Rb4GaVF12 in P-3m1 was studied in B3LYP, where its theoretical largest E_g near the Fermi energy equals 3.062 eV and its theoretical energy of the lowest unoccupied state relative to the highest occupied state equals 3.062 eV.
Within r2SCAN+rVV10, a neutral V_O center (site 3 of 4) in tetragonal BaCaTi₂O₆ in No. 99 (30-atom simulation cell) (remark: doubtful) is found to have a net spin magnetisation per cell of 0.125 μB and a largest local magnetic moment (spin contribution) of 0.088 μB.
Within GGA-PBE, the (110) surface of MnCrGe2 in Fm-3m (4.1 Å film) is found to have a DOS within ~0.2 eV of E_F of 0.597 states/eV per atom, an electron spin polarization in an energy window around E_F of -10.98 % and a largest local magnetic moment (spin contribution) of 2.924 μB.
rhombohedral Sr₂F₃Cl in No. 160 was studied in PET-MAD-S 1.6 (machine-learned potential), where its G_H equals 20.40 GPa, its E_VRH equals 53.36 GPa, its elastic constant C11 equals 85.80 GPa, its elastic constant C12 equals 34.69 GPa, its elastic constant C13 equals 28.36 GPa and its elastic constant C33 equals 66.82 GPa.
triclinic In₂Ga₂ScAlN₆ in No. 1 was studied in LDA, where its conduction-band effective mass equals 0.26 m₀.
Within GGA-PBEsol, the (110) surface of cubic LiPd₂Cu in No. 225 (10.6-Å-thick slab) (remark: doubtful) is found to have a DOS within ~0.2 eV of E_F of 0.546 states/eV per atom.
Within PBE+D3, tetragonal ordered Mg₀.₅Zn₀.₅S in No. 115 is found to have an energy relative to the composition-weighted average of ZnS and MgS in their F-43m forms of 10.03 meV/atom.
The (11-20) surface of Ru2Ni2SiGe in P3m1 (4.1 Å film) was studied in GGA-PBE, where its average nearest-neighbor distance equals 2.425 angstrom, its film thickness (nucleus to nucleus) equals 2.489 angstrom and its minimum atomic pair distance r_min equals 2.325 angstrom.
The (110) surface of tetragonal ordered Sc₀.₅In₀.₅N in No. 123 (11.4-Å-thick slab) was studied in GGA-PBEsol, where its E_vac − E_CBM equals 3.8 eV.
Within SCAN, a 2D slab of ordered GeTe₀.₇₅Se₀.₂₅ (remark: doubtful: it includes the strain energy of another functional's geometry) is found to have a mixing enthalpy ΔH_mix with respect to GeSe and GeTe in the same 2D structure of 6.744 meV/atom.
An Al_Si center (site 1 of 3) in moissanite-6H (carborundum) (1/24 substitution) was studied in PET-MAD-S 1.6 (machine-learned potential), where its substitutional energy equals 1.1 eV.
The (100) surface of C54 titanium disilicide in No. 70 (7.1-Å-thick slab) was studied in GGA-PBEsol, where its DOS within ~0.2 eV of E_F equals 0.634 states/eV per atom.
trigonal SnSi₂ in No. 156 was studied in GGA-PBE (remark: doubtful: it includes the strain energy of another functional's geometry), where its heat of formation equals 0.2 eV/atom.
A 2D slab of Al₄Ga₂Se₅S was studied in GGA-PBE (remark: doubtful), where its E_vac − E_CBM equals 3.8 eV.
The (10-10) surface of trigonal Mg₂ZnO₃ in No. 164 (10.3-Å-thick slab) was studied in GGA-PBEsol (remark: doubtful: it includes the strain energy of another functional's geometry), where its surface formation energy equals 3.1 J m⁻².
Within GGA-PBEsol, Sn substituting for Al (site 2 of 4) in GaAlAsSb in Pm (25% Sn) is found to have a cell parameter a of 7.266 angstrom, a lattice parameter b of 4.242 angstrom, a c lattice constant of 14.08 angstrom, a ⟨d⟩ from the doped site to its 4 NNs of 2.771 angstrom and a ΔV/V (per-atom volumes) of 3.708 %.